DFT results

cubic Al1 C1 Li1 (space group #216), temperature: 300 by Boltzmann equation in PET-MAD (on a structure that the potential relaxed and DFT didn't) => mean lattice thermal conductivity at 300 K by the Boltzmann equation in a learned potential 46.20 W/(m K), lattice thermal conductivity in its best direction at 300 K by the Boltzmann equation in a learned potential 46.20 W/(m K), lattice thermal conductivity in its worst direction at 300 K by the Boltzmann equation in a learned potential 46.2 W/(m K), ratio of the best direction's lattice thermal conductivity to the worst's at 300 K by the Boltzmann equation in a learned potential 1.00, mean lattice thermal conductivity with one isotope of each element at 300 K by the Boltzmann equation in a learned potential 46.70 W/(m K), mean width of the phonons, as a share of their frequency, at 300 K by the Boltzmann equation in a learned potential 1.1 %